Simulation summary

When the band of the O-H stretch of weakly hydrogen-bonded OH bonded to Si (one mode per cell) at the reacting site before the step O-H* + SiH2I2 → O-SiH2I* + HI on α-cristobalite SiO2(101) with 4.9 single silanols per nm² (1.6 nm² cell) is calculated with GGA-PBEsol, the bond length averaged over the stretching bonds is 0.985 Å.
When a free-standing (101) film of 5 cation layers cut from tetragonal (P42/nmc) ZrO2 (indexed on a 3.6 × 3.6 × 5.2 Å cell, 1×2 cell, bare) is calculated with one-shot HSE06 on r2SCAN+rVV10 orbitals and geometries (remark: not checked against measurements; the k-mesh can miss a band edge), the IP (average of both sides) is 8.06 eV, the χ (mean of both faces) is 2.38 eV and the calculated bandgap energy (counting any surface states) is 5.69 eV.
When the reaction HF(g) → F(surface) + 1/2 H2(g) on copper (111) surface, bare before adsorption, with 18.2 × 10¹⁴ F atoms/cm² adsorbed (periodic surface cell, 0.66 nm² in area) is calculated with RPBE//r2SCAN+rVV10 (remark: r2SCAN+rVV10 missed its lab check; a rebuilt layer, which a real surface needn't reach), the avg. reaction energy, zero to current coverage is 0.47 eV.
We ran PBEsol ΔSCF on r2SCAN+rVV10 geometries on a C atom (in C11H22HfN3; bonded to 3 H and N; one of 6 alike) of reacted HfCp(NMe2)3 (split into C11H22HfN3 (on Al and Ru) and H (on Ru)) on clean RuAl(110) (adsorption density 1.00 nm⁻²) (remark: not checked against measurements; other products may be lower) and found that its C 1s XPS chemical shift vs. gas-phase Hf(C5H5)[N(CH3)2]3 (C bonded to 3 H and N) after adding the surface's pre-adsorption work function is -0.75 eV.
We ran RPBE ΔSCF on r2SCAN+rVV10 geometries on a surface Ta atom (bonded to 5 N, and to C of the adsorbate; 0.7 Å below the adsorbate-free surface's top heavy atom) beside reacted hexafluorobutadiene (split into C4F2 (on N and Ta) and 4 × F (on Ta)) on clean (100) facet of the cubic polymorph of TaN (distorted structure) (adsorption density 0.65 nm⁻²) (remark: its lab check passed, but had no case like this; the thin slab distorts; the surface is metastable, as it has a lower form; the slab is probably too thin, so it may be 0.4 eV off; other products may be lower) and found that its Ta 4f7/2 core-level shift with respect to the substrate line is -0.69 eV.
We ran ωB97M-V//ωB97X-D3(BJ) on the gas-phase dissociation InCl3(OH2)⁺ → InCl2(OH2) + Cl⁺ (remark: not checked against measurements) and found that its dissociation energy D_0 is 6.52 eV.
We ran ωB97M-V without VV10//ωB97X-D3(BJ) on gaseous Al(nPr)Cl (name: chloro(propyl)aluminium) and found that its μ is 2.18 D.
We ran harmonic transition-state theory on optB88-vdW//rev-vdW-DF2 on the reaction Ru(CH2CHCHCH2)(PhEt)* + O* → Ru(cyclo[C(CH2CH2)CHCHCHCHCH])(CH2CHCHCH2)* + OH* on Ru(10-15) (PhEt: ethylbenzene) (remark: the same calculation in rev-vdW-DF2 missed its lab check on barriers; only an estimate, as no saddle converged; further bonds break past the saddle) and found that its 200 °C forward rate constant per site at unit coverages, log10(k/s⁻¹) is -5.5, its 300 °C forward rate constant per site at unit coverages, log10(k/s⁻¹) is -2.4 and its 400 °C forward rate constant per site at unit coverages, log10(k/s⁻¹) is -0.2.
When Ge–Ge bond oxidation in GeH₂(OH)-GeH₃ (a germanium cluster model) by H₂O₂ in aqueous solution (1 M etchant, +3 explicit H2O, multi-step oxidation) is calculated with r2SCAN-D4/SMD//B3LYP-D4 (remark: this method missed its lab check; in ωB97M-V/SMD it lies below a neighboring minimum, so is no barrier from that side), the G_rel of the 1st TS (Ge–O formation with 2-fold H transfer, 25 °C, separated reactants as reference) is 74.0 kJ mol⁻¹.
When the reaction Si-H + H2 → Si-H + H2 of one molecule with one Si-H bond in Si₄₀C₄₄H₆₀ model of a-SiC:H at 42 at% H (single site chosen for low TS energy, bond length: 1.49 Å, attacked Si coordination: 1 H + 3 C, leaving H coordination: 1 Si) is calculated with r2SCAN+rVV10 (remark: barely checked against measurements; the glass is a bond-switching model; other bonds change too; probably about 0.2 eV too low, to judge by coupled cluster on molecules), the ETS (vs. free gas + empty glass) is 2.26 eV and the activation energy relative to the molecule's lowest-energy state next to the bond is 2.29 eV.
We ran RPBE ΔSCF on r2SCAN+rVV10 geometries on an N atom (bonded to 2 C and Sn, and to Si of the surface; N-C 1.48 to 1.49 Å, N-Sn 2.33 Å, N-surface Si 1.94 Å) of intact adsorbed Sn(NMe2)4 on bare CoSi2(111), ending in a Si-Co-Si trilayer (coverage 0.91 per nm²) (remark: not checked against measurements; partly dissociated, with a bond stretched by over 18%; at best metastable, as a reacted form is lower) and found that its N 1s core-electron binding energy shift (ΔCEBE) relative to N attached to 2 C and one Sn in gaseous TDMASn, corrected by adding the work function of the surface without adsorbates is 0.92 eV.
We ran LDA on rutile TiO2 ((100) film strained 25% of the way to the lattice of RhO2, space group Pnnm, the ideal rutile cell's axes) (remark: not checked against measurements) and found that its a is 4.542 Å, its b-axis lattice constant is 4.521 Å, its c lattice parameter is 2.955 Å and its volume per formula unit is 30.33 Å³.
When an In atom (bonded to 6 O at 2.09 to 2.25 Å) in amorphous In-Ga-Zn oxide (In:Ga:Zn = 4:1:1) (defect-free, quenched sample 1) is calculated with r2SCAN with semicore states (remark: such values missed their lab check, which had only other elements; a learned potential made the glass), the C_Q (e²qQ/h) of ¹¹⁵In is -166 MHz.
We ran r2SCAN+rVV10 on the reaction AsH2* + H* → AsH* + H2(g) (elimination from an adsorbed fragment; the group's H leaves with the other site's H, and its As atom bonds to that site) at the two atoms of one dimer (Si-AsH2 and Si-H) on otherwise H-covered Si(001) with a (2×1) reconstruction (slab model with a 2.36 nm² lateral cell) (remark: a structure isn't fully relaxed) and found that its ZPE correction to Ea is -0.11 eV.
When a phosphorus-for-fluorine substitution (PF) in α-calcium fluoride is calculated with HSE (remark: an unsure finite-size correction; the carriers may be the host's own; a charge may not be stable; the host's gap may be too narrow), the E(6+/4+) - E_VBM is 1.90 eV and the E_CBM - E(6+/4+) is 7.54 eV.
We ran ωB97M-V/SMD//B3LYP-D4 on the Si-Si bond-breaking attack of H₂F₃⁻(aq) on the Si(SiH₃)F₂-SiH₃ cluster model of silicon (3 added explicit waters, c(etchant) = 1 mol/L, along the associative path) (remark: this method missed its lab check; rough, as its top isn't a saddle) and found that its effective activation Gibbs energy at 25 °C (maximum rise above the lowest preceding minimum, reactants included) is 65.5 kJ mol⁻¹, its common logarithm of the transition-state theory (TST) rate per bond per second in 1 molar etchant at 25 °C is 1.3 and its log10 of the bimolecular Eyring rate constant per bond (L mol⁻¹ s⁻¹, 25 °C, dilute limit) is 2.2.